formula; system; functional; remark; net Bader charge of the molybdenum atom in the ground state [e]; net Bader charge of the core-ionized molybdenum atom, core-hole charge included [e]; spread of the Mo 3d5/2 initial-state shifts across like atoms (highest minus lowest) [eV]
bare Mo(110); "surface Mo atom (bonded to 10 Mo, and to O of the adsorbate; 0.1 Å above the adsorbate-free surface's top heavy atom; one of 2 alike) beside reacted AlMe2(OiPr) (split into C4H10AlO (on Mo) and CH3 (on Mo)), coverage 0.89 per nm²"; r2SCAN on r2SCAN+rVV10 geometries; other products may be lower; 0.11; -0.33; 0.09